reaction W(N(CH3)2)2* → W(CH3NCH2)(N(CH3)2)* + H* on Si-terminated tetragonal WSi2(112) | r2SCAN+rVV10//rev-vdW-DF2 (remark: this method puts whole depositions too far uphill) | reaction energy relative to isolated adsorbed species, without coadsorbate interactions: -0.35 eV
bare monoclinic HfO2(-111), reacted SiH4 (split into SiH3 (on O) and H (on Hf)), coverage 0.76 per nm² | r2SCAN on r2SCAN+rVV10 geometries (remark: other products may be lower) | change in vacuum level on adsorption (after minus before): 0.31 eV
amorphous 1:2:1 indium-gallium-zinc oxide, O atom (bonded to 1 In and 3 Zn; 3.36 Å from the defect) at an O vacancy (charge +2; the missing O was bonded to 1 In, 1 Ga and 1 Zn; nearest metals Zn at 2.1 Å, Ga at 2.7 Å, In at 2.9 Å, Zn at 3.4 Å and Ga at 3.5 Å) | LAK on r2SCAN geometries (remark: such values missed their lab check; a learned potential made the glass; includes a lasting rearrangement of the glass) | nuclear quadrupole coupling constant C_Q of ¹⁷O: -1.48 MHz
the reaction Ni(CH3CH(CH3)NC(CH2)NCH(CH3)CH3)(iPr-amd)* → Ni(iPr-amd)* + CH3CH(CH3)NC(CH2)NCH(CH3)CH3* on Si-terminated NiSi2(111), iPr-amd: N,N'-diisopropylacetamidinate | r2SCAN+rVV10//rev-vdW-DF2 (remark: the same calculation in rev-vdW-DF2 missed its lab check; close to its periodic image, so may depend on the cell's size) | activation energy from the adsorbed reactant: 0.17 eV
amorphous In-Ga-Zn oxide (In:Ga:Zn = 2:1:1), In atom (with a share of the trapped electrons; neighbours O at 2.11, 2.18, 2.20, 2.26 and 2.26 Å; nearest metal In at 2.87 Å; 1.86 Å from the defect) at an O vacancy (charge 0; the missing O was bonded to 3 In; nearest metals In at 1.7 Å, In at 1.9 Å, In at 2.3 Å, In at 3.1 Å and Ga at 3.3 Å) | r2SCAN (remark: such values missed their lab check, which had only other elements; a learned potential made the glass) | ¹¹⁵In quadrupolar coupling constant C_Q: -172 MHz | electric field gradient asymmetry parameter: 0.55
S at the coincidence interface of Cu(111) with Ru(0001), one solute atom per 0.72 nm², matched at 13:12 surface cells, rotated by 16.1°, Ru strained by -2.7% and -2.7% | PBEsol (remark: the same calculation in r2SCAN missed its lab check; an idealized interface, with no sites tried inside the Ru; the conductor would break within itself first) | effect of solute on work of separation, per solute atom, Rice-Wang (positive = cohesion-enhancing, negative = embrittling), Cu-side fracture surface carrying the solute: -1.38 eV
amorphous In-Zn oxide (In:Zn = 1:3), O atom (of a hydroxyl; neighbours Zn at 1.98 Å (which has 4 O), Zn at 2.09 Å (4 O), Zn at 2.13 Å (5 O); H at 1.026 Å; 1.03 Å from the defect) at interstitial H (charge +1; as a hydroxyl; nearest metals Zn at 2.3 Å, Zn at 2.3 Å, Zn at 2.5 Å, Zn at 2.5 Å and In at 2.6 Å), 1 eV broadening, energy scale calibrated to ZnO's measured peak | LAK with a full core hole on r2SCAN geometries (remark: such values missed their lab check; a learned potential made the glass) | oxygen K-edge photoabsorption onset (defined by σ reaching 0.25 Mb): 533.55 eV | O K-edge absorption centroid position in the 528–548 eV window: 539.38 eV | energy of the sole O K-edge XANES peak: 539.6 eV
amorphous InGaZnO4 of low density (5.24 g/cm³), hydroxyl's O at an O vacancy holding two H (charge +2) | LAK ΔSCF on r2SCAN geometries (remark: a learned potential made the glass; some sites include a lasting rearrangement of the glass) | dispersion (1 s.d.) of oxygen 1s core-level shifts among 8 sites: 0.52 eV
vacancy-compensated B-doped HfO$_{2}$ (monoclinic, P21/c) with 6.25% B on cation sites and 1.56% vacancies on O sites, fully relaxed, single Hf$_{30}$B$_{2}$O$_{63}$ SQS | HSE06 on r2SCAN+rVV10 geometries (remark: not checked against measurements) | calculated band gap (counting any defect levels): 5.66 eV
Ti(OiPr)4 adsorbed on Ge(100)-(2×1), with one H on each dimer atom, undissociated, 0.39 molecules/nm² | ωB97M-V//r2SCAN+rVV10 (remark: not checked against measurements) | E$_{ads}$ (negative for stable adsorption): -0.89 eV
the first transition state in the aqueous oxidation of the Si-H bond of SiH3-H by HO2⁻, 3 further explicit waters, etchant at 1 mol/L, multistep oxidation; at this point: Si-O forms | B3LYP-D4/C-PCM | Si–H_LG distance (LG: leaving group): 1.483 angstrom | imaginary frequency (absolute value): 33 1/cm | forming Si–O bond distance: 2.674 angstrom | angle between the incoming and leaving groups at the reaction center: 74 degrees
bare Mo(110) versus β-Si$_{3}$N$_{4}$(0001) with 6.0 OH and 6.0 NH per nm², initial uptake of MoCl5 after the inhibitor butanal (100 Pa; a layer with a one-molecule gap in each cell wherever it stays), partial pressure of the precursor: 10 Pa | transition-state theory on r2SCAN+rVV10 (no better than guessing on published processes) (remark: this method missed its lab check on sticking probabilities; first steps on ideal surfaces, not a film's selectivity; the slab has a lower form; this approach missed its lab check on selectivity; uptake on Mo(110) is rough; uptake on hydroxylated Si3N4 may be too high) | log10 of the uptake rate on Mo(110) over that on hydroxylated Si$_{3}$N$_{4}$ at 400 °C: 4.7
clean (0001)-oriented α-Al$_{2}$O$_{3}$ surface, surface O atom (bonded to 3 Al, and to Mo of the adsorbate; 0.1 Å below the adsorbate-free surface's top heavy atom; one of 2 alike) beside the adsorbed product of the step MoCl5 → MoCl4* + Cl*, surface coverage 0.73 nm⁻² | r2SCAN ΔSCF on r2SCAN+rVV10 geometries (remark: its lab check passed, but had no case like this; the product may have lower forms) | O 1s core-level binding energy (CLBE, from the surface's pre-adsorption vacuum level, aligned to one measured peak): 536.01 eV | O 1s binding energy shift relative to the substrate peak: 0.67 eV | O 1s initial-state shift vs. the substrate line: 1.06 eV | O 1s XPS shift due to final-state effects, measured from the substrate's own peak: -0.39 eV
Cu(100) with one top-layer Cu atom replaced by Mg | rev-vdW-DF2 (remark: this method missed its lab check on pure metals) | energy to replace one copper atom with magnesium using the elemental solids as reservoirs: -0.77 eV | energy change on moving the impurity to this site from an equivalent site 5.4 Å below the surface: -0.64 eV
wurtzite GaN with Sc on 25% of the cation sites, with the dopants confined to every second basal plane, stress-free, Ga36Sc12N48 cell | PBEsol | a-axis length: 3.264 angstrom | unit-cell parameter c: 5.222 angstrom
amorphous Ga-Zn oxide (Ga:Zn = 5:1), Ga atom (neighbours O at 1.89, 1.91, 1.92, 1.93 and 2.13 Å; nearest metal Zn at 2.78 Å; 4.65 Å from the defect) at an O vacancy (charge +1; the missing O was bonded to 3 Ga; nearest metals Ga at 1.8 Å, Ga at 2.0 Å, Ga at 2.3 Å, Ga at 3.2 Å and Ga at 3.7 Å) | r2SCAN (remark: a learned potential made the glass; this form is never the stable one in HSE06) | spin-up minus spin-down s-electron count in the atomic PAW sphere: 0.003 electrons | p contribution to the atom's net spin in its projector augmented-wave (PAW) sphere: 0.003 electrons | local d spin magnetization in the PAW sphere: 0.001 electrons
rutile (TiO$_{2}$), Na$_{\mathrm{i}}$ center | HSE06 (remark: a lower state may be missing; this method missed its lab check on levels) | zero-phonon line for hole capture in charge state 0: 3.24 eV | E$_{rel}$ (h⁺ capture at q = 0): 0.84 eV | avg. phonon energy (h⁺ capture at q = 0): 82 meV | lower bound on the HR factor for hole capture at charge 0: 10.2 | classical barrier for nonradiative hole capture in charge state 0: 1.73 eV | PL peak position for radiative hole capture by the 0 charge state: 2.41 eV
GaSb (space group No. 216), Cu interstitial at the (111) intrinsic stacking fault, charge state +1 | PBEsol on r2SCAN geometries (remark: not checked against measurements) | minimum segregation energy over sites in the planar fault, for the side of the polar fault on which the defect has the lower energy, negative if bound to the fault: -0.092 eV
amorphous 3:2:1 indium-gallium-zinc oxide, O atom (bonded to 2 In, 1 Ga and 1 Zn; to 1 In, 1 Ga and 1 Zn without the defect; 3.04 Å from the defect) at an O vacancy holding two H (charge 0; as two H on metals; the missing O was bonded to 2 In and 1 Zn; nearest metals In at 2.0 Å, Zn at 2.3 Å, In at 2.4 Å, Ga at 2.8 Å and Ga at 3.4 Å) | r2SCAN (remark: such values missed their lab check; a learned potential made the glass) | nuclear quadrupole coupling constant C_Q of ¹⁷O: -3.14 MHz | electric field gradient asymmetry parameter: 0.78
H$_{i}$⁺ bonded to O at the 180° domain boundary on the (100) plane in polar Pca2₁ Hf$_{0.5}$Zr$_{0.5}$O$_{2}$, with the tetragonal pattern reversed and the polar layers in register, cations ordered in planes that alternate along c, charge +1, defect at (0.25, 0.75, 0.25) of the non-polar parent's cell, 3-fold O site, one defect per 51 Å² of wall, wall moving with oxygen crossing the cation plane | r2SCAN on r2SCAN+rVV10 geometries (remark: not checked against measurements; uncorrected for its images' field, which can attract the wall) | domain-wall step barrier through the defect, easier direction: 0.013 eV | ΔE‡ of the domain-wall step through the defect, harder direction: 0.236 eV | overall activation energy for the domain wall to cross the defect, easier direction: 0.468 eV | highest overall energy barrier for domain-wall motion past the defect in the harder direction: 0.480 eV
clean W(110), dichlorobis(cyclopentadienyl)hafnium adsorbed on a full inhibitor layer of acetylacetone (enol) (bound by Hacac → C5H7O2* + ½ H2; 2.7 per nm²), less one molecule per cell,, cell footprint 1.48 nm² | r2SCAN+rVV10 | shortest distance from the molecule's C to the surface's W: 2.17 angstrom | height of the precursor's Hf relative to the undisturbed layer's topmost non-H atom: 1.0 angstrom | net Bader charge of the adsorbed molecule: -1.18 e
β-Si3N4(0001) with 6.0 NH2 and 6.0 NH per nm², reaction N-H* + SiMe3(NEt2) → N-SiMe3* + HNEt2 (first ligand exchange), 1.50 nm² cell | RPBE//r2SCAN+rVV10 (remark: r2SCAN+rVV10 missed its lab check on barriers; a higher saddle may lie on the way; includes a rearrangement after desorption) | overall kinetic barrier for reaction and desorption (largest cumulative climb between any state and a later one): 2.86 eV
H atom transfer from adsorbed CH$_{3}$C(CH)N to the Si-terminated CoSi$_{2}$(111) surface, leaving CH$_{2}$C(CH)N* | r2SCAN+rVV10//rev-vdW-DF2 (remark: the same calculation in rev-vdW-DF2 missed its lab check) | activation energy from the adsorbed reactant: 1.18 eV
missing O atom with 2 H atoms added, near the boundary of amorphous Al$_{2}$O$_{3}$ on amorphous SiO$_{2}$, 1.2 Å deep in a-Al$_{2}$O$_{3}$, measured from interface 1 | HSE06 (remark: one site in one model; a metastable level; the passivant doesn't stay bonded at the defect; includes a wider rearrangement of the stack; an unsure charge correction; this method missed its lab check) | +4/+3 CTL referenced to the VBM of amorphous Al$_{2}$O$_{3}$: 3.40 eV | +3/+2 CTL referenced to the VBM of amorphous Al$_{2}$O$_{3}$: 1.55 eV